Formula & Space group & Case & Method & Remark & Result \\
\hline
Ca adatom on free-standing 1H-MoTe$_2$ monolayer with a Mo monovacancy & - & - & rev-vdW-DF2 on r²SCAN+rVV10 geometries & not checked against measurements; a trap on the path costs more to leave; leaving the opening costs more & penetration barrier through the sheet from the landing site 0.74 eV \\
bare monoclinic HfO2(-111) & - & C atom (bonded to 3 H and N, and to Hf of the surface) of intact adsorbed ZrCp(NMe2)3, coverage 0.76 per nm² & r²SCAN ΔSCF on r²SCAN+rVV10 geometries & not checked against measurements & C 1s binding energy shift with respect to C bound to 3 H and one N in gas-phase CpZr(NMe2)3 0.14 eV; initial-state part of the C 1s shift (relative to C bonded to 3 H and N in gaseous ZrCp(NMe2)3) 1.54 eV; screening contribution to the C 1s CLS vs. C bonded to 3 H and N in gas-phase cyclopentadienyl tris(dimethylamido)zirconium -1.40 eV \\
amorphous Ga-Zn mixed oxide with a molar Ga-to-Zn ratio of 1:2 & - & Zn atom (bonded to 4 O; 3.48 Å from the defect) at an O vacancy holding one H (charge -1; as H on metal; the missing O was bonded to 1 Ga and 3 Zn; nearest metals Zn at 1.8 Å, Zn at 1.9 Å, Ga at 2.3 Å, Zn at 2.4 Å and Zn at 3.3 Å) & HSE06 on r²SCAN geometries & such values missed their lab check; a learned potential made the glass; metals trap two of the electrons, and in HSE06 such forms are almost never as stable as charge +1; includes a lasting rearrangement of the glass & ⁶⁷Zn NQCC (C_Q) 23.2 MHz \\
gaseous NiH(dmap) & - & name: (1-dimethylamino-2-propoxo)hydridonickel & G0W0@ωB97X-D3(BJ)//ωB97X-D3(BJ) & not checked against measurements & ionization energy of occupied level 1, counted from the highest, degenerate levels grouped 8.7 eV; ionization energy of occupied level 2, counted from the highest, degenerate levels grouped 9.2 eV; ionization energy of occupied level 3, counted from the highest, degenerate levels grouped 9.3 eV; ionization energy of occupied level 4, counted from the highest, degenerate levels grouped 9.6 eV; ionization energy of occupied level 5, counted from the highest, degenerate levels grouped 9.7 eV; ionization energy of occupied level 6, counted from the highest, degenerate levels grouped 10.2 eV \\
amorphous SiOCN with 11% H (modelled as Si40O40N18C10H14) & - & reaction Si-C + CH3OH → Si-OCH3 + H-C of one molecule with one Si-C bond, at one 1.91 Å bond picked for a low transition state, with the attacked Si bonded to 1 O and 3 C, and the leaving C to 4 Si at angles of 106°, 107° and 122° to the bond & PBE0-D3(BJ) on r²SCAN+rVV10 geometries & not checked against measurements; the glass is a bond-switching model & relative energy ΔE of the reactant complex (free gas + empty glass = 0) -0.57 eV \\
gaseous IrHCl2 & - & name: dichlorohydridoiridium & binary-encounter-Bethe (BEB) theory on G0W0 levels//ωB97X-D3(BJ) & not checked against measurements & peak electron-impact total ionization cross section (TICS) 13.5 Å²; electron ionization (EI) cross-section peak energy 70 eV \\
amorphous Ga$_2$O$_3$ & - & Ga atom (bonded to 5 O; 3.14 Å from the defect) at an O vacancy holding two H (charge 0; as two H on metals; the missing O was bonded to 3 Ga; nearest metals Ga at 1.6 Å, Ga at 2.0 Å, Ga at 2.1 Å, Ga at 3.0 Å and Ga at 3.6 Å) & DFT (r2SCAN) & not checked against measurements; a learned potential made the glass; with the core hole its sign may differ & initial-state Ga 1s core-level binding energy shift relative to the Ga average in the defect-free film -0.10 eV; initial-state Ga 1s core-level shift (CLS) from the same atom's binding energy in the pristine structure 0.00 eV \\
low-density a-InGaZnO$_4$ (ρ = 4.75 g/cm³) & - & O atom (bonded to 1 Ga and 3 Zn; to 1 Ga and 2 Zn without the defect; 3.57 Å from the defect) at an O vacancy with one H 4.1 Å away (charge +1; as H on metal; the missing O was bonded to 2 Ga and 1 Zn; the metals nearest to the vacant site are Zn at 2.0 Å, Ga at 2.5 Å, Ga at 3.3 Å, In at 3.6 Å and In at 3.7 Å) & HSE06 on r²SCAN geometries & such values missed their lab check; a learned potential made the glass; includes a lasting rearrangement of the glass; the sign means little, as η is near 1 & ¹⁷O C_Q 3.81 MHz \\
perovskite BaTiO$_3$:Sr,Hf (2 Sr_Ba + 2 Hf_Ti per 8 f.u.) & - & Cm structure, one quasi-random supercell, no external stress, pseudo-cubic axes a, b, c from shortest to longest & DFT-PBEsol & the same calculation in r2SCAN+rVV10 missed its lab check; the cell is polar, so this may be a frozen ferroelectric's response & a-axis soft-mode frequency 152 cm^-1; soft-mode frequency (E ∥ b) 152 cm^-1; soft-mode frequency along the c axis 144 cm^-1; soft-mode fraction of the ionic dielectric constant along a 0.11; fraction of the b-axis ionic permittivity due to the soft mode 0.11; fractional soft-mode contribution to ε$_{ion}$ along c 0.11 \\
TiB$_2$ & P6/mmm & point defect Mn$_\text{Ti}$ & DFT (r2SCAN) & - & QTAIM atomic charge q(Mn) 1.01 e; magnetic moment on the Mn atom 3.21 μB; trace of the relaxation volume tensor -0.3 Å³; shortest manganese-boron distance 2.37 Å; shortest manganese-titanium distance 3.02 Å \\
C atom in an interstitial position near the boundary between nitrided SiO$_2$ and 4H-SiC polar faces & - & 0.6 Å into the amorphous SiO2 from interface 2, the C face, (000-1), of 4H-SiC against nitrided SiO2, bonded to 1 C + 3 Si at charge +2, bonded to 1 C + 2 Si at charge -4 & hybrid DFT (HSE06) & one site in one model; includes a wider rearrangement of the stack; its depth differs with its charge; this method missed its lab check & defect level (+2/0) above E$_V$ of 4H-SiC 0.30 eV; energy of the 4H-SiC CBM above the +2/0 transition level 2.83 eV; (+2/0) charge transition level above the VBM of amorphous SiO$_2$ 2.58 eV; CTL (+2/0) depth below the a-SiO$_2$ CBM 4.89 eV \\
gas-phase reaction of SiCl$_2$(CH$_3$)(N(CH$_3$)$_2$) with HCl giving SiCl$_3$N(CH$_3$)$_2$ and CH$_4$ & - & - & PW6B95-D3(BJ)//ωB97X-D3(BJ) & - & enthalpy of reaction at 298 K -86.1 kJ mol⁻¹ \\
Ru(0001) with one hcp-bound O atom per four top-layer Ru atoms (2×2 periodicity) & - & Cl atom (bonded to W, and to Ru of the surface; one of 2 alike) of intact adsorbed WCl5, θ = 0.99 nm⁻² & r²SCAN ΔSCF on r²SCAN+rVV10 geometries & its lab check passed, but had no case like this & Cl 2p3/2 core-level binding energy relative to E$_F$ (calibrated against one experimental peak) 198.42 eV \\
α-cristobalite SiO$_2$(101) surface with 4.9 NH$_2$ groups per nm² & - & etch step (*O)SiF3 + HF(g) + HF(g) → *OH + HF(g) + SiF4(g) (HF breaking the last Si-O back bond, with a second HF as the proton's relay; once the site has reacted with 2 HF), A$_{cell}$ = 1.63 nm² & HSE06-D3(BJ)//r²SCAN+rVV10 & not checked against measurements; a proton is already shared or passed in the adsorbed state; other bonds change too; the surface is metastable, as it has a lower form & coadsorption energy E$_{coads}$ of both reactant molecules (negative = bound) -1.47 eV \\
O_i near the a-HfO$_2$/a-In$_2$O$_3$ interface & - & charge-dependent bonding (+2: 2 In + 1 O, -2: 3 In), 5.0 Å within a-In$_2$O$_3$ from interface 2 & TASK & one site in one model; a metastable level in HSE06; the glass itself may hold the carrier; includes a wider rearrangement of the stack; the defect moves or rebonds away from this site; not converged with the cell's size; its depth differs with its charge; the same calculation in HSE06 missed its lab check & (+1/0) charge transition level above the VBM of amorphous In$_2$O$_3$ 0.36 eV \\
grain boundary diffusion of Al along the Σ3(111)[1-10] symmetric tilt boundary of fcc Rh & - & - & DFT (r2SCAN) & this method missed its lab check & segregation energy, E$_{seg}$, with respect to the most stable bulk site in Rh (negative for attraction) -0.08 eV \\
O$_2$ on H-terminated Ge(110), all top-layer Ge dangling bonds capped by H & - & coverage 0.74 per nm², reacted: split into OH (with H from the surface, on Ge) and O (on Ge), 1 O-O bond opened & HSE06-D3//r²SCAN+rVV10 & not checked against measurements; other products may be lower & energy change on reactive adsorption of the gas-phase molecule (negative if exothermic) -2.92 eV \\
an extra Ni atom in amorphous SiO2 of low density & - & charge +1, mean over cells & DFT (r2SCAN) & not checked against measurements; the glass is a bond-switching model & barrier for 10 Å migration out of its deepest site 0.89 eV \\
bulk CdF$_2$ crystal & Fm-3m & etch reaction CdF2(s) + 2 HBr(g) → CdBr2(g) + 2 HF(g) & r²SCAN+rVV10 & - & ΔE$_{overall}$ per atom removed 1.15 eV \\
gaseous InMe2(OtBu) & - & name: (tert-butoxo)dimethylindium & G0W0@ωB97X-D3(BJ)//ωB97X-D3(BJ) & not checked against measurements & ionization energy of occupied level 14, counted from the highest, degenerate levels grouped 23.8 eV; ionization energy of occupied level 15, counted from the highest, degenerate levels grouped 24.1 eV; ionization energy of occupied level 16, counted from the highest, degenerate levels grouped 24.3 eV; ionization energy of occupied level 17, counted from the highest, degenerate levels grouped 24.6 eV; ionization energy of occupied level 18, counted from the highest, degenerate levels grouped 29.2 eV \\
Se_N at an interfacial N dangling bond with Ga2Al back-bonds in Si$_3$N$_4$ on the polar faces of Al$_{0.25}$Ga$_{0.75}$N & - & 1.1 Å from the Si$_3$N$_4$/N-face Al$_{0.25}$Ga$_{0.75}$N(000-1) interface (interface 2), on the Al$_{0.25}$Ga$_{0.75}$N side & hybrid DFT (HSE06) & one site in one model & total spin magnetization in charge state -1 1 μB; shortest bond length of the Se atom, to Ga, charge state -1 2.364 Å; intrinsic atomic orbital (IAO) partial charge of Se in charge state -1 -0.12 e; largest Hirshfeld-projected spin on any one atom, an Si atom, charge state -1 0.52 μB \\
Na-doped Σ9 (114)[1-10] symmetric tilt grain boundary in bcc Mo & - & one solute per 0.84 nm² of boundary area & RPBE & only its sign in r2SCAN was checked against measurements & free-surface minus interface segregation energy per solute atom (Rice-Wang, negative = embrittling), with the most stable site on either fracture surface -2.38 eV \\
pre-reactive complex in the gas-phase reaction of Al(CH3)3 with (CH3)2NNH2 forming Al(CH3N(CH3)NH)(CH3)2 and CH4 & - & spin multiplicity 1 & r²SCAN-D4//ωB97X-D3(BJ) & not checked against measurements & H(298 K) − ΣH(free reactants, 298 K) -113.9 kJ mol⁻¹ \\
H$_2$O$_2$/NH$_3$-mediated oxidation of the Ge-Ge bond of Ge(GeH$_3$)$_3$-GeH$_3$ (cluster model for Ge) in water & - & +3 explicit H2O, [preassociated etchant] = 1 M, one-step oxidation & PBE0-D3(BJ)/SMD//B3LYP-D4 & this method missed its lab check; ωB97M-V's barriers for Ge and SiGe are far above those from measured etch rates & largest free energy barrier at 25 °C measured from the reactants or any preceding minimum 124.8 kJ mol⁻¹; log10 of the pseudo-first-order Eyring rate constant per bond in s⁻¹ at 25 °C and 1 mol/L preassociated etchant -9.1 \\
H at an interstitial site in amorphous In-Ge oxide (In:Ge = 5:1 at. ratio) & - & charge +1 (hydroxyl), O–In bond lengths 2.21, 2.24 and 2.25 Å, H to next O 2.09 Å & DFT (r2SCAN) & a learned potential made the glass; this method's wavenumbers just missed their lab check & harmonic O–H stretch wavenumber 3568 cm^-1; oxygen–hydrogen bond length 0.977 Å; QTAIM charge of H 0.61 e \\
amorphous In-Ga mixed oxide with a molar In-to-Ga ratio of 1:5 & - & O atom (bonded to 1 In and 2 Ga at 1.86 to 2.08 Å), non-defective cell, melt-quench realization 4 & DFT (r2SCAN) & such values missed their lab check; a learned potential made the glass & ¹⁷O C_Q 5.21 MHz; η (EFG) 0.61 \\
alpha-Al2O3 & R-3c & interstitial N, charge +3, no free-carrier scattering, averaged over directions & PBEsol (partly with r²SCAN force constants) + T-matrix and Boltzmann transport & the same calculation in r2SCAN missed its lab check on dopants that give free carriers; the defect's scattering is probably a little low & lattice thermal conductivity (LTC) with 1 × 10^17 defects/cm^3 at T = 300 K 36.4 W/(m·K); κ$_{lat}$(300 K) at a defect concentration of 1×10¹⁸ cm⁻³ 36.3 W/(m·K); κ$_{lat}$(300 K) at a defect concentration of 1×10¹⁹ cm⁻³ 34.8 W/(m·K); lattice thermal conductivity κ$_L$ (300 K, 1e20 defects/cm³) 26.5 W/(m·K); lattice thermal conductivity (LTC) with 1 × 10^21 defects/cm^3 at T = 300 K 13.6 W/(m·K) \\
reaction Al(Me-amd)I2* → AlI2* + Me-amd* on Al/Cu-terminated η2-CuAl(001) (axes b < c < a) & - & Me-amd: N,N'-dimethylacetamidinate & rev-vdW-DF2 & - & Al-N separation at the saddle point for the dissociating bond 2.52 Å; magnitude of the imaginary frequency at the transition state in the rigid-slab approximation 73 cm^-1; net atomic Bader charges summed over the adsorbate in the transition state -0.80 e; zero-point energy contribution to the forward activation barrier 0.01 eV \\
chlorine-passivated Si$_{0.5}$Ge$_{0.5}$(100)-2×1 surface with a single Cl bonded to every dimer atom & - & etch step (*Si)SiCl3 → *SiCl + SiCl2(g) (SiCl2 leaving; once the site has reacted with 2 Cl2), at the Si coordinated before reaction to three Cl (2.05, 2.05, 2.06 Å) and one Si (2.46 Å), the 2.06 Å and 2.46 Å bonds breaking, 1.22 nm² cell & HSE06-D3(BJ)//r²SCAN+rVV10 with a ωB97M-V cluster correction & r2SCAN+rVV10 missed its lab check on barriers; includes the strain of a crowded layer; may include the relief of strain in an etched pit; one random arrangement of the alloy & activation energy of the reverse reaction starting from the adsorbed products 0.23 eV \\
cubic BN & - & point defect Si$_\text{B}$, charge 0, spin 1/2, about C3v symmetry, nucleus: B with 4 N at 1.54 to 1.58 Å, 2.62 Å from the atom with the most spin, mean of 3 alike & PBEsol on HSE06 geometries & this charge is never the stable one; the cell is far too small for this state & isotropic hyperfine parameter a for ¹¹B -0.04 MHz; ¹¹B anisotropic hyperfine constant b (A∥ = a + 2b) 0.63 MHz; ¹¹B nuclear quadrupole coupling eQV_zz/h 0.47 MHz; local spin population from Voronoi analysis 0.010 electrons \\
Si & Fd-3m & ruthenium interstitial at the 90° Shockley partial, Burgers vector 1/6⟨112⟩, line along ⟨110⟩, glide plane (111), core structure: glide set, with the single-period reconstruction, one defect per 15.4 Å of line & DFT (r2SCAN) & - & nearest-neighbour distance of Ru in the bulk, charge state 0 2.44 Å; Lowdin charge of Ru, bulk defect in charge state 0 0.22 e; Hirshfeld magnetic moment of Ru in the bulk in charge state 0 0.96 μB; V$_{rel}$ in bulk (charge state 0) 2.2 Å³ \\
Ti_S point defect in suspended monolayer 1T-HfS$_2$ & - & - & hybrid DFT (HSE06) & the same atoms are lower as another defect; such sites, shapes and spins missed their lab check & total spin moment, charge state +2 2 μB; nearest-neighbour Ti–S distance in charge state +2 2.45 Å; out-of-plane height of Ti above the monolayer's outer atomic plane in the +2 charge state 0.79 Å; Ti Bader charge, charge state +2 0.92 e; total spin moment, charge state +1 3 μB; nearest-neighbour Ti–S distance in charge state +1 2.51 Å \\